DFT results

formula; space group; system; functional; phonon frequency at 50% of cumulative κ_lat (grain size 100 nm) [cm-1]; phonon frequency at 90% of cumulative κ_lat (grain size 100 nm) [cm-1]
trigonal LaNiIO₆; P312, No. 149; at 300 K; DFT-r2SCAN; 75; 229
tetragonal CrTiSbO₆; P4₂nm, No. 102; at 300 K; r²SCAN+U; 126; 312
cubic MgTiIrGa; F4̄3m, No. 216; at 300 K; DFT-r2SCAN; 60; 137
orthorhombic BaZnO₂; Cmcm, No. 63; at 600 K; DFT-r2SCAN; 68; 267
rhombohedral MgZn₂WO₆; R3, No. 146; at 300 K; DFT-r2SCAN; 75; 293
rhombohedral Mg₃MoO₆; R3, No. 146; at 300 K; DFT-r2SCAN; 101; 270
rhombohedral NaBa₃NbO₆; R3̄c, No. 167; at 300 K; DFT-r2SCAN; 54; 187
CsHoZnSe3; Cmcm; at 600 K; r²SCAN+rVV10; 44; 134
rhombohedral Ba₄YMn₃O₁₂; R3̄m, No. 166; at 300 K; r²SCAN+U; 76; 243
cubic TaMnCoGa; F4̄3m, No. 216; at 300 K; DFT-r2SCAN; 111; 222
cubic Ca₆Sn₂NF; Fm3̄m, No. 225; at 600 K; DFT-r2SCAN; 67; 150
tetragonal Zn₃BeTe₄; I4̄2m, No. 121; at 600 K; r²SCAN+rVV10; 47; 98